DFT results

Calculations on Na2SrSnO4 (space group P-6m2) (+1.6% uniaxial strain along [0001]) with PBE yield an average strain perpendicular to the loading direction of -0.268 %. Calculations on Na6S5O (space group P3) (-1% uniaxial strain along [1-100]) with PBEsol yield an average strain perpendicular to the loading direction of 0.284 %. With PBEsol, we obtain for BaCl2 (space group P-62m) (-1.5% uniaxial strain along [11-20]) an average strain perpendicular to the loading direction of 0.538 %. With PBEsol, we obtain for InGaPSb (space group R3m) (-1.5% uniaxial strain along [11-20]) an average strain perpendicular to the loading direction of 0.469 %.